At the LDA level, YIn3N4 (#221) shows a vL (polycrystal) of 6.409 km s⁻¹, a transverse wave speed cT in a polycrystalline solid of 3.736 km s⁻¹ and a θD from the mean sound velocity of 526.2 K.
At the SevenNet-l3i5 (machine-learned potential) level, B2 LiPd shows a vL (polycrystal) of 3.539 km s⁻¹, a transverse wave speed cT in a polycrystalline solid of 1.682 km s⁻¹ and a θD from the mean sound velocity of 236.5 K.